Computed values

Within rev-vdW-DF2, SiH4 on ruthenium(10-15) with a Me-amd precoverage of 2.4 per nm² (1.69 nm² cell, Me-amd: N,N'-dimethylacetamidinate) (remark: an adsorbed state may be short-lived; only a state on top of the layer, and a chemisorbed one may have been missed; it may split as it lands) is found to have a longest Si-H bond length within the adsorbate of 1.50 Å. Germanium on the arsenic site in Ga7AlAs8 (F-43m) (ordered-alloy host, Wyckoff position 16e, coordinated by 4 Ga atoms (mean bond length 2.46 Å)) was studied in DD-RSH-CAM, where its distance from the Ge atom to its nearest neighbour, Ga (charge 0) equals 2.42 Å and its displacement of the Ge atom from the lattice site (charge 0) equals 0.03 Å.